Calculations on the gas-phase protolysis MoOCl4 + PH3 → MoO(PH2)Cl3 + HCl with transition-state theory with Eckart tunneling on ωB97M-V//ωB97X-D3(BJ) (remark: this method missed its lab check on rates) yield a log10 of the ratio of reaction rate to collision rate at 100 °C in the high-pressure limit of -12.8, a log10 of the ratio of reaction rate to collision rate at 200 °C in the high-pressure limit of -11.0, a log10 of the ratio of reaction rate to collision rate at 300 °C in the high-pressure limit of -9.9 and a log10 of the ratio of reaction rate to collision rate at 400 °C in the high-pressure limit of -9.0.
Calculations on the ligand redistribution ZrF4(g) + SiH2I2(g) → ZrF3I(g) + SiH2FI(g) with transition-state theory with Eckart tunneling on ωB97M-V//ωB97X-D3(BJ) (remark: not checked against measurements) yield a log10 of the ratio of reaction rate to collision rate at 100 °C in the high-pressure limit of -10.2, a log10 of the ratio of reaction rate to collision rate at 200 °C in the high-pressure limit of -9.1, a log10 of the ratio of reaction rate to collision rate at 300 °C in the high-pressure limit of -8.4 and a log10 of the ratio of reaction rate to collision rate at 400 °C in the high-pressure limit of -7.9.
Calculations on the gas-phase ligand exchange Sn(C2H5)2(CH3)2 + Zn(C2H5)2 → Sn(C2H5)3(CH3) + Zn(C2H5)(CH3) with transition-state theory with Eckart tunneling on ωB97M-V//ωB97X-D3(BJ) (remark: not checked against measurements) yield a log10 of the ratio of reaction rate to collision rate at 100 °C in the high-pressure limit of -25.8, a log10 of the ratio of reaction rate to collision rate at 200 °C in the high-pressure limit of -21.9, a log10 of the ratio of reaction rate to collision rate at 300 °C in the high-pressure limit of -19.4 and a log10 of the ratio of reaction rate to collision rate at 400 °C in the high-pressure limit of -17.5.
With transition-state theory with Eckart tunneling on ωB97M-V//ωB97X-D3(BJ), we obtain for the ligand redistribution InH2F(g) + SiH4(g) → InH3(g) + SiH3F(g) (remark: not checked against measurements; overstated, as the saddle lies below the reactants) a log10 of the ratio of reaction rate to collision rate at 100 °C in the high-pressure limit of -4.4, a log10 of the ratio of reaction rate to collision rate at 200 °C in the high-pressure limit of -4.2, a log10 of the ratio of reaction rate to collision rate at 300 °C in the high-pressure limit of -4.0 and a log10 of the ratio of reaction rate to collision rate at 400 °C in the high-pressure limit of -3.9.